Mo4GeSn3 in P-6m2 by MACE-MPA-0 (machine-learned potential) (remark: doubtful: it relaxed to a cell whose proportions differ from the given one's by over 8%) => atomic volume 18.0 A^3/atom